Crystal, Symmetry, Case, Method, Result
SrInSiH, P-3m1, -, hybrid DFT (HSE06), theoretical band gap E_g 0.70 eV
Ce2H(NH2)N2, Pm, (001) surface, r2SCAN+rVV10, surface energy γ 0.51 J m⁻²
Ni2ZrAl (1 1 0), Fm-3m, no spin, DFT (PBE), workfunction 3.85 eV
"4H-SiC, doped with 10^20 cm⁻³ Al, grown at 2100 °C with anion share 1", -, -, HSE06 defect energies in mass action, log10 p (cm^-3) 18.92; solid solubility as log10(atoms/cm³) 20.20; μ − μ_sat -0.172 eV
InOCl, P4/nmm, -, HSE06+D3, formation enthalpy -1.37 eV per atom
Ni3Pd2Sb6, P-3m1, -, DFT (r2SCAN), cell volume per atom 19.5 Å3/atom
Ag2Sb2O7, R-3m, -, DFT (r2SCAN), formation enthalpy -1.03 eV per atom
CsCaHfF7, Cmcm, -, DFT (r2SCAN), net spin moment 0.00 μB per atom
TlSbF8, P-1, -, r2SCAN+rVV10, calculated density 5.91 g/cm^3; energy relative to competing phases 18 meV atom⁻¹; E_coh 3.51 eV per atom
C15b LaMgNi4, -, -, DFT (r2SCAN), calculated density 7.45 g/cm^3; energy relative to competing phases -11 meV atom⁻¹; E_coh 4.28 eV per atom; DOS at the Fermi level 0.63 per eV per atom
SrThAl4, P6/mmm, -, DFT (r2SCAN), net spin moment 0.00 μB per atom
ThIr3B2, P6/mmm, -, DFT (r2SCAN), formation enthalpy -0.74 eV per atom